BaAsH (P21/m)
functional: r²SCAN
hole mass (harmonic mean over directions): 0.323 m_e